Simulation summary

- B in place of one Si atom in the top plane of the Mo/Si-terminated tetragonal MoSi2(110) surface, B displaced from the lattice site after relaxation: rev-vdW-DF2 signed vertical distance of B above the clean slab's top atoms -0.98 angstrom, off-site displacement of B 1.62 angstrom, shortest B–Si distance 2.00 angstrom, shortest B–Mo distance 2.30 angstrom, Bader charge on B -1.38 e, maximum atomic displacement d_max in the host 0.39 angstrom
- WSi2 [I4/mmm], nickel diffusion by exchange with a vacancy, W-site substitutional–vacancy pair, vacancy also on the W site: r²SCAN net atomic charge of Ni from Bader analysis, lowest-energy state -0.21 e, Ni magnetic moment in the lowest-energy configuration 0.0 Bohr magnetons, ΔV_rel (ground state) -4.8 Å3, shortest Ni-Si distance in the lowest-energy state 2.39 angstrom, shortest Ni-W distance in the lowest-energy state 3.03 angstrom
- amorphous InGaZnO_x (In/Ga/Zn molar ratio 5/1/3), O atom (neighbours Ga at 1.95 Å (which has 4 O), In at 2.10 Å (6 O), In at 2.12 Å (6 O); 3.27 Å from the defect) at an O vacancy (charge 0; the missing O was bonded to 1 Ga and 2 Zn; nearest metals Ga at 1.6 Å, Zn at 1.7 Å, Zn at 1.7 Å, Zn at 3.0 Å and Zn at 3.2 Å): LAK with a full core hole on r²SCAN geometries (remark: such values missed their lab check; a learned potential made the glass) defect-induced shift of the same atom's O K-edge onset -0.23 eV, shift in the center of gravity of the O K-edge absorption relative to the same atom without the defect 0.11 eV
- a-SiN:H with 20 at.% H (Si44N62H26 model), reaction Si-N + HBr → Si-Br + H-N of one molecule with one Si-N bond, at one 1.79 Å bond picked for a low transition state, with the attacked Si bonded to 1 H and 3 N, and the leaving N to 1 H and 2 Si at angles of 119° and 126° to the bond: PBE0-D3(BJ) on r²SCAN+rVV10 geometries (remark: the glass is a bond-switching model; the molecule falls apart with no barrier; the attacked bond doesn't fully break) calculated product-state energy gap of the cell at the Gamma point 5.81 eV